Computed values

formula  space group  case  method  remark  result
rhombohedral CaGeTe<sub>2</sub>  R-3m  -  r²SCAN  -  formation energy from the elements -0.89 eV per atom
orthorhombic PbSn<sub>3</sub>Co<sub>2</sub>  Fmm2  external pressure of 4 GPa  HISS+SOC  -  V/N 17.4 Å³/atom
rhombohedral HfMgN<sub>2</sub>  R-3m  under uniaxial strain of -0.5% in the [0001] direction  PET-OMAD-S (machine-learned potential)  -  strain energy 0.303 meV/atom; uniaxial stress (tension positive) -1.764 GPa
orthorhombic CoScC<sub>2</sub>  Amm2  -  WC  -  mean density of states in a window of roughly ±0.2 eV centred on E<sub>F</sub> 0.390 states/eV per atom
CaIrSn  P4/nmm  at 3 GPa  HSE06  -  V/N 22.2 Å³/atom
TiCu3  Pm-3m  -  MS1  -  net magnetization 0.40 μB/atom
monoclinic CaAu<sub>2</sub>GeSe<sub>2</sub>Te<sub>2</sub>  C2  -  rev-vdW-DF2  doubtful: it relaxed to a cell whose proportions differ from the given one's by over 8%  formation energy from the elements -0.44 eV per atom
trigonal Sn<sub>2</sub>Zn<sub>2</sub>CaBa  P-3m1  -  HSE06  without LO-TO splitting  ω<sub>max</sub>(Γ) 185 cm^-1
trigonal Zn<sub>2</sub>Mg<sub>2</sub>S<sub>3</sub>Te  P3m1  -  PBEsol  -  Voigt–Reuss–Hill shear modulus 19.92 GPa; aggregate Young's modulus Y (VRH) 53.52 GPa; elastic modulus C<sub>11</sub> 83.99 GPa; elastic modulus C<sub>12</sub> 44.17 GPa; elastic modulus C<sub>13</sub> 38.25 GPa; elastic modulus C<sub>33</sub> 106.1 GPa
trigonal SnGeSi<sub>4</sub>  P3m1  -  optB88-vdW  -  theoretical bandgap energy 0.25 eV
1T-NbTe2  P-3m1  -  HISS  -  mean density of states in a window of roughly ±0.4 eV centred on E<sub>F</sub> 0.468 states/eV per atom
cubic LaC  I-43m  -  PBEsol  -  mean density of states in a window of roughly ±0.2 eV centred on E<sub>F</sub> 1.055 states/eV per atom
ZnNi2Cu3  P6/mmm  -  HSE12s  without LO-TO splitting  ω<sub>max</sub>(Γ) 368 cm^-1
cubic Mg<sub>6</sub>SiO<sub>8</sub>  Fm-3m  -  PET-OMat-S (machine-learned potential)  without LO-TO splitting  ω<sub>max</sub>(Γ) 630 cm^-1
monoclinic CdAgCl<sub>3</sub>  C2/m  -  LDA  -  V/N 22.8 Å³/atom
trigonal Ga<sub>2</sub>AsSb  P3m1  uniaxial strain ∥ [11-20]: +2.4%, transverse dimensions constant  r²SCAN+D3(BJ)  -  strain energy 4.908 meV/atom; uniaxial stress (tension positive) 2.564 GPa